Computed values

| Compound | Symmetry | System | Theory | Remark | Result |
|---|---|---|---|---|---|
| orthorhombic Zr2VRu3Si3 | Amm2 | -4.5% uniaxial deformation along [100] | PET-OMat-S (machine-learned potential) | - | strain-induced change in total energy 15.10 meV atom⁻¹; axial stress under uniaxial loading (tensile positive) -6.326 GPa |
| trigonal Co2NiSi6 | P-3m1 | biaxially strained by -1.2% in the (0001) plane | PBEsol | doubtful | strain-induced change in total energy 4.028 meV atom⁻¹ |
| trigonal SiGe3 | P3m1 | biaxially strained by -0.75% in the (0001) plane | GFN1-xTB (tight binding) | - | strain-induced change in total energy 1.310 meV atom⁻¹; mean in-plane stress σ∥ (positive = tensile) -1.189 GPa |
| rhombohedral MgZn4S4Se | R3m | +3% uniaxial deformation along [0001] | MACE-MPA-0 (machine-learned potential) | - | strain-induced change in total energy 6.041 meV atom⁻¹; axial stress under uniaxial loading (tensile positive) 3.013 GPa |
| HfZrTi2O8 | C222 | +1.5% uniaxial strain along [010] | PET-MAD-S 1.6 (machine-learned potential) | - | strain-induced change in total energy 1.066 meV atom⁻¹; axial stress under uniaxial loading (tensile positive) 1.814 GPa |
| rhombohedral CoNi2TeO6 | R3 | biaxially strained by +3% in the (0001) plane | PET-OMat-S (machine-learned potential) | - | strain-induced change in total energy 17.97 meV atom⁻¹; mean in-plane stress σ∥ (positive = tensile) 8.585 GPa |
| beta-WSi2 | - | biaxially strained by +1.6% in the (0001) plane | SevenNet-l3i5 (machine-learned potential) | - | strain-induced change in total energy 4.361 meV atom⁻¹; mean in-plane stress σ∥ (positive = tensile) 2.956 GPa |
| orthorhombic GeSi3O8 | Cmmm | -1.5% uniaxial deformation along [010] | rigid-ion Morse (force field) | - | strain-induced change in total energy 2.745 meV atom⁻¹; axial stress under uniaxial loading (tensile positive) -6.934 GPa |
| GeSi3 | Fmm2 | -1% biaxial strain in the (100) plane | GFN1-xTB (tight binding) | - | strain-induced change in total energy 1.997 meV atom⁻¹; mean in-plane stress σ∥ (positive = tensile) -1.347 GPa |
| hexagonal-diamond Ge | P63/mmc | biaxially strained by +3.6% in the (0001) plane | LDA | - | strain-induced change in total energy 29.43 meV atom⁻¹; mean in-plane stress σ∥ (positive = tensile) 5.589 GPa |
| rhombohedral GeSi9 | R3m | +1.6% uniaxial deformation along [0001], cell otherwise fixed | PBEsol | - | strain-induced change in total energy 3.109 meV atom⁻¹; axial stress under uniaxial loading (tensile positive) 2.997 GPa |
| monoclinic MgSiO3 | C2/m | biaxially strained by -1% in the (001) plane | PBEsol | - | strain-induced change in total energy 1.825 meV atom⁻¹; mean in-plane stress σ∥ (positive = tensile) -2.981 GPa |
| cubic K2SeBr6 | Fm-3m | +2% uniaxial deformation along [111] | PBE | - | strain-induced change in total energy 0.480 meV atom⁻¹; axial stress under uniaxial loading (tensile positive) 0.305 GPa |
| tetragonal BaCaTi2O6 | P4/mmm | +2.25% uniaxial deformation along [100], cell otherwise fixed | PBEsol | - | strain-induced change in total energy 5.387 meV atom⁻¹; axial stress under uniaxial loading (tensile positive) 6.548 GPa |
| trigonal Sc2O3 | P-3m1 | +1.2% uniaxial deformation along [11-20] | rigid-ion Morse (force field) | doubtful: it relaxed to a cell whose proportions differ from the given one's by over 8% | strain-induced change in total energy -7.303 meV atom⁻¹; axial stress under uniaxial loading (tensile positive) -8.414 GPa |
| monoclinic MgCd2Zn3O6 | Cm | +1.5% uniaxial deformation along [001] | MACE-MPA-0 (machine-learned potential) | - | strain-induced change in total energy 0.752 meV atom⁻¹; axial stress under uniaxial loading (tensile positive) 1.180 GPa |
| monoclinic PbBi | C2/m | +1% uniaxial deformation along [100], cell otherwise fixed | PET-OMAD-S (machine-learned potential) | doubtful: it relaxed to a cell whose proportions differ from the given one's by over 8% | strain-induced change in total energy 0.574 meV atom⁻¹; axial stress under uniaxial loading (tensile positive) 0.543 GPa |
| tetragonal WMoO6 | P4/nmm | biaxially strained by +1% in the (001) plane, cell otherwise fixed | PBE | - | strain-induced change in total energy 3.743 meV atom⁻¹; mean in-plane stress σ∥ (positive = tensile) 4.486 GPa |
| rhombohedral In2GaAl2P5 | R3m | biaxially strained by +1% in the (10-10) plane | GFN1-xTB (tight binding) | - | strain-induced change in total energy 1.869 meV atom⁻¹; mean in-plane stress σ∥ (positive = tensile) 1.252 GPa |
| wolframite-type ScTaO4 | - | -1% uniaxial deformation along [100] | PET-OMat-S (machine-learned potential) | - | strain-induced change in total energy 0.583 meV atom⁻¹; axial stress under uniaxial loading (tensile positive) -1.556 GPa |
| Ba2ZrTiO6 | Fm-3m | +1% biaxial strain in the (001) plane | PET-OMat-S (machine-learned potential) | - | strain-induced change in total energy 2.612 meV atom⁻¹; mean in-plane stress σ∥ (positive = tensile) 2.926 GPa |
| rhombohedral MgZnSi2O6 | R3 | -3.6% uniaxial deformation along [11-20], cell otherwise fixed | rigid-ion Morse (force field) | - | strain-induced change in total energy 15.33 meV atom⁻¹; axial stress under uniaxial loading (tensile positive) -15.59 GPa |
| trigonal MgCdZnO3 | P3m1 | +1.5% uniaxial deformation along [1-100] | PBE | - | strain-induced change in total energy 1.117 meV atom⁻¹; axial stress under uniaxial loading (tensile positive) 2.160 GPa |
| rhombohedral Pb2SeTe | R-3m | biaxially strained by +1% in the (0001) plane | PBEsol | - | strain-induced change in total energy 1.255 meV atom⁻¹; mean in-plane stress σ∥ (positive = tensile) 0.665 GPa |